Simulation summary

With HSE06 ΔSCF on r2SCAN geometries, we obtain for an In atom (neighbours O at 2.13, 2.16, 2.16, 2.17, 2.25 and 2.27 Å; nearest metal Zn at 3.00 Å; 2.47 Å from the defect) at interstitial H (charge +1; as a hydroxyl; nearest metals Zn at 2.3 Å, Ga at 2.4 Å, In at 2.5 Å, In at 2.8 Å and Zn at 3.0 Å) in amorphous InGaZnO4 generated with a cooling rate of 3 K/ps (remark: not checked against measurements; a learned potential made the glass; includes a lasting rearrangement of the glass; without the cell's charged background, about 0.2 eV higher per unit of positive charge) an In 3d core-level binding energy shift relative to the In average in the defect-free film of -0.19 eV.